DFT (LDA) predicts that In<sub>2</sub>PAs in No. 115 (+1.5% biaxial strain in the (001) plane) has a lowest optical phonon at the zone centre (negative if imaginary) of 57.88 cm⁻¹.

SevenNet-0 (machine-learned potential) predicts that InGaAl2O6 in Cm (-3% biaxial strain in the (010) plane) has a lowest optical phonon at the zone centre (negative if imaginary) of 91.02 cm⁻¹.

vdW-DF-cx predicts that Zn<sub>2</sub>NBr in No. 156 (on the lattice of Zn2NI) has a lowest optical phonon at the zone centre (negative if imaginary) of 70.19 cm⁻¹.

DFT-PBEsol gives KLiSe in No. 129 a lowest optical phonon at the zone centre (negative if imaginary) of 91.35 cm⁻¹, a mean electronic relative permittivity of 4.124, a long-wavelength refractive index (mean over directions) of 2.031 and a birefringence (extraordinary less ordinary index) of -0.052.

DFT-PBEsol predicts that Li3NbS4 in P-43m has a lowest optical phonon at the zone centre (negative if imaginary) of 86.09 cm⁻¹.

DFT-PBEsol gives Ti<sub>2</sub>NBr in No. 187 (+1% biaxial strain in the (0001) plane) a lowest optical phonon at the zone centre (negative if imaginary) of 162.6 cm⁻¹.

DFT-r2SCAN predicts that TaSiAs in No. 129 has a lowest optical phonon at the zone centre (negative if imaginary) of 93.15 cm⁻¹.

MACE-MPA-0 (machine-learned potential) predicts that YIn<sub>2</sub>N<sub>3</sub> in No. 164 has a lowest optical phonon at the zone centre (negative if imaginary) of 80.07 cm⁻¹.

MACE-MPA-0 (machine-learned potential) predicts that trigonal InAgTl2Cl6 in P-3m1 has a lowest optical phonon at the zone centre (negative if imaginary) of -47.09 cm⁻¹.

DFT-PBE gives SnO2 in P6222 a lowest optical phonon at the zone centre (negative if imaginary) of -91.89 cm⁻¹.

PW91 predicts that hexagonal hafnium diboride (+2.4% biaxial strain in the (0001) plane, other dimensions held) has a lowest optical phonon at the zone centre (negative if imaginary) of 410.3 cm⁻¹.

WC gives RbLaS2 in R-3m (-1% biaxial strain in the (0001) plane) a lowest optical phonon at the zone centre (negative if imaginary) of 70.89 cm⁻¹.

SevenNet-l3i5 (machine-learned potential) predicts that ZrO2 in P42/nmc has a lowest optical phonon at the zone centre (negative if imaginary) of 61.35 cm⁻¹.

PET-OMat-S (machine-learned potential) predicts that Ir<sub>3</sub>PtNiSi<sub>5</sub> in No. 99 has a lowest optical phonon at the zone centre (negative if imaginary) of -48.93 cm⁻¹.

SevenNet-0 (machine-learned potential) gives body-centered tetragonal carbon a lowest optical phonon at the zone centre (negative if imaginary) of 779.9 cm⁻¹.

DFT-PBEsol predicts that Mg<sub>2</sub>ZnO<sub>3</sub> in No. 164 (-1% uniaxial strain along [0001]) has a lowest optical phonon at the zone centre (negative if imaginary) of 145.6 cm⁻¹.